First-principles data

Within r²SCAN+rVV10, a free-standing HfO2 slab (parent phase: tetragonal P42/nmc, orientation: (101), cation layers: 6) (Miller indices referred to a 3.6 × 3.6 × 5.2 Å cell, 2 H2O adsorbed per 45 Å² surface cell on each side) (remark: not checked against measurements; sensitive to the arrangement of H) is found to have a mean bond length of O bound to 3 cations (at the face with the higher vacuum level) of 2.11 Å, a mean Bader charge of O bound to 3 cations (at the face with the higher vacuum level) of -1.32 e, a mean bond length of O bound to 4 cations (at the face with the higher vacuum level) of 2.18 Å, a mean Bader charge of O bound to 4 cations (at the face with the higher vacuum level) of -1.35 e, a mean bond length of OH bound to 1 cation (at the face with the higher vacuum level) of 2.04 Å and a mean Bader charge of OH bound to 1 cation (at the face with the higher vacuum level) of -0.65 e.
a free-standing (111) film of 5 cation layers cut from monoclinic (P21/c) Hf0.5Zr0.5O2 (Hf and Zr in alternate planes, with 1 × (O replaced by 2 F) on each face per 49 Å² cell) was studied in r²SCAN+rVV10 (remark: not checked against measurements), where its mean bond length of O bound to 3 cations (at the face with the lower vacuum level) equals 2.16 Å, its mean Bader charge of O bound to 3 cations (at the face with the lower vacuum level) equals -1.33 e, its mean bond length of O bound to 4 cations (at the face with the lower vacuum level) equals 2.19 Å and its mean Bader charge of O bound to 4 cations (at the face with the lower vacuum level) equals -1.36 e.